Calculated properties

rev-vdW-DF2//r²SCAN+rVV10 gives a neutral O atom on N's site in bare (10-10) face of GaN with −3.0% strain parallel to the surface (lateral cell area of 1.24 nm²) (remark: r2SCAN+rVV10 missed its lab check; the dopant has lost some of that site's bonds; the reference has a trapped carrier, so it depends on that one's depth) a ΔE_seg from layer 6 to layer 3, negative when the atom prefers layer 3 of -0.62 eV.